Simulation summary

formula, symmetry, method, result
HAsO2, P21, r2SCAN+D4, heat of formation -1.19 eV/atom
K2Nb2WO9, P3m1, HSE06, calculated direct gap Eg^dir 3.64 eV; bandgap calculated with spin–orbit coupling (SOC) 3.38 eV